Computed values

Task: estimate the r2SCAN+rVV10 result for hexagonal O₁₃Sr₅V₃ in P6₃/m, No. 176.
Answer: magnetic moment 0.00 μB per atom

Task: estimate the r²SCAN result for rhombohedral N₂Ti₃ in R3̄c, No. 167.
Answer: meta-GGA (r2SCAN) adsorption energy for *Cl -2.881 eV

Q: What does r²SCAN give for Ti2CSe in P63/mmc?
A: The shear modulus μ is 125 GPa and the Young modulus is 302 GPa.

Q: What does r2SCAN+rVV10 give for the (103) facet of orthorhombic As₄SeTh₅ in Immm, No. 71?
A: The work function Φ is 2.98 eV.

Q: What does the study of a defect (r2SCAN, against HSE06's band edges) give for substitutional cobalt on the boron site (Co_B) in monoclinic boron carbide in Cm, No. 8?
A: The defect formation energy at mid-gap under the most favorable growth conditions is 2.41 eV.

Q: What does r²SCAN give for monoclinic MgSn₃Sr₃ in C2/m, No. 12?
A: The cell volume per atom is 32.8 A^3/atom.

Q: What does r²SCAN give for NbVC2 in R-3m?
A: The cell volume per atom is 10.1 A^3/atom.

Q: What does r2SCAN+rVV10 give for rhombohedral Pt₂Sr₃ in R3̄, No. 148?
A: The enthalpy of formation is -0.77 eV/atom.

Task: estimate the r2SCAN+rVV10 result for orthorhombic Cu₂MgSe₃SiTe in Pmn2₁, No. 31.
Answer: enthalpy of formation -0.53 eV/atom

Q: What does r2SCAN+rVV10 give for rhombohedral KSe₂Sm in R3̄m, No. 166?
A: The enthalpy of formation is -2.05 eV/atom.

Q: What does GGA-PBEsol give for orthorhombic Sc₂TeY in Cmcm, No. 63?
A: The magnetic moment is 0.00 μB per atom.

Q: What does r²SCAN give for tetragonal cadmium diarsenide in I4₁22, No. 98?
A: The enthalpy of formation is -0.15 eV/atom.
In the lab, it shows a formation enthalpy of -4.2 kcal/mol (298 K).

Q: What does r2SCAN+rVV10 give for Bi4As2S3 in C2/m?
A: The enthalpy of formation is -0.18 eV/atom.

Task: estimate the r²SCAN result for orthorhombic iron monoboride in Cmcm, No. 63 (remark: another defect is cheaper).
Answer: minimum anti-site pair energy 4.44 eV

Q: What does HSE06+D3 give for SrGeSe2 in Pmc21?
A: The theoretical Eg is 1.10 eV.

Q: What does r²SCAN give for a dilute Li solute in Mo5C2 in C2/c?
A: The solution energy of Li relative to its pure element is 0.80 eV, the solution energy of Li referenced to its chemical potential at saturation is 0.80 eV and the relaxation volume of the Li solute is -1.8 Å^3.

Task: estimate the r²SCAN result for the (0001) surface of Ba2CuZn in P63/mmc (remark: on (0001), nearest to Ba).
Answer: r2SCAN H₂(g) dissociative chemisorption barrier 0.091 eV and DFT-r2SCAN transition-state energy for bond cleavage in H₂ 0.09 eV

Task: estimate the a fit to the RPA's screening (on r2SCAN's bands) result for orthorhombic AgBaLaSe₃ in Cmcm, No. 63.
Answer: inverse screening radius 1.25 Å⁻¹

Q: What does r²SCAN give for tetragonal B₂GeIr₅Sc₂ in P4/mbm, No. 127?
A: The magnetic moment is 0.00 μB per atom.

Task: estimate the r²SCAN result for a neutral palladium vacancy defect (Vac_Pd) in tetragonal PdTi₃ in P4/mmm, No. 123.
Answer: total magnetic moment change ΔM upon vacancy formation 1.24 μB

Task: estimate the r²SCAN result for the (001) facet of monoclinic B₃W₄ in Pc, No. 7.
Answer: surface energy γ 2.95 J/m^2

Task: estimate the r²SCAN result for the (001) facet of tetragonal CaIr₂Si in I4₁/amd, No. 141.
Answer: E_ads of H₂O (r2SCAN) -0.74 eV, E_ads of NH₃ (r2SCAN) -1.14 eV and adsorption energy of H₂O relative to that of NH₃ at the r²SCAN level 0.404 eV

Task: estimate the r²SCAN result for monoclinic Ge₂Pd₅Tb₂ in C2/m, No. 12.
Answer: cell volume per atom 18.1 A^3/atom

Q: What does derived from VASP (r2SCAN), and from the RPA on the lowest face (on RPBE's orbitals, with r2SCAN's relaxation) give for B2 AuLu in Pm3̄m, No. 221?
A: The Rice–Thomson ratio μb/γ (b = atomic spacing, γ = RPA surface energy) is 8.36.

Task: estimate the HSE06 result for orthorhombic Li₂SnTe₄Tl₂ in Fmm2, No. 42.
Answer: theoretical Eg 1.15 eV

Q: What does r²SCAN give for the (11-1) surface of Rb8Na16Sb8Se31S in Cm?
A: The surface energy γ is 0.26 J/m^2.

Task: estimate the r²SCAN result for rhombohedral B₂₄HgTi₁₁ in R3̄m, No. 166.
Answer: enthalpy of formation -0.87 eV/atom

Q: What does GGA-PBEsol give for the (110) facet of cubic Ni₇Si in Fm3̄m, No. 225?
A: The surface energy γ is 2.63 J/m^2.

Q: What does r²SCAN give for cubic BeNbRu₂ in Fm3̄m, No. 225?
A: The enthalpy of formation is -0.34 eV/atom.

Task: estimate the the study of a defect (r2SCAN, against HSE06's band edges, with one trapped carrier's self-interaction removed) result for the lithium interstitial (Liᵢ) in monoclinic aluminum tantalate in C2/m, No. 12.
Answer: defect formation energy at mid-gap under the most favorable growth conditions -0.67 eV and interstitial formation energy at mid-gap (elemental reference) -2.37 eV

Q: What does r2SCAN+rVV10 give for Ga3AlO6 in R-3?
A: The energy separation to the next conduction band at the CBM is 2.76 eV, the minimum splitting between the top two valence bands near the VBM is 0.02 eV, the minimum eigenvalue of the hole effective-mass tensor is 2.29 m_0, the highest hole effective mass in any crystal direction is 2.29 m_0, the energy separation between the VBM and the opposite-spin valence band edge is 0.00 eV and the splitting between the top two valence bands at the VBM is 0.20 eV.

Q: What does r²SCAN give for tetragonal Eu₄OSb₂ in I4/mmm, No. 139?
A: The maximum local moment m_max is 6.83 μB, the saturation magnetic polarisation Js is 1.63 T, the absolute spin polarisation at the Fermi level is 100 % and the energy of the lowest non-ferromagnetic order relative to the ferromagnetic state is 5 meV per magnetic atom.